Computed values

## ZrPS (P4/nmm), (100) surface plane, 7.1 Å thick
r²SCAN results
EA: 4.56 eV

## RaAg2SnSe4 (I222), (001) surface plane, 8.5 Å thick
r²SCAN results
EA: 3.86 eV

## MgTl2SiSe4 (I-42m), (100) surface plane, 7.9 Å thick
HSE06 results
EA: 4.76 eV

## Ti2Pt2InBi (I-42d), (110) surface plane, 4.4 Å thick
HISS results
EA: 3.92 eV

## TiCl3 (C2/c), ultrathin sheet, 2-layer slab
HSE12s results
remark: doubtful: this k-mesh is coarse for a metal
EA: 4.32 eV

## ordered In0.6Ga0.4P0.8Sb0.2 (R3m), (11-20) surface plane, 8.2 Å thick
vdW-DF3-opt2 results
EA: 4.10 eV

## KVCl6 (F-43m), (110) surface plane, 13.6 Å thick
r²SCAN results
EA: 6.55 eV

## InAl2P3 (Cc), (010) surface plane, 5.9 Å thick
HISS results
EA: 4.58 eV

## GaB2P3 (Imm2), (100) surface plane, 6.7 Å thick
PBEsol results
EA: 4.94 eV

## TiSn4S5Se5 (Cm), ultrathin sheet, 1L
HSE06+D3(BJ) results
EA: 5.47 eV

## GaAl2As3 (P63mc), (10-10) surface, 10.4 Å film
r²SCAN results
EA: 3.83 eV

## CsFeGaF6 (P312), (11-20) surface plane, 10.8 Å thick
HISS results
EA: 2.10 eV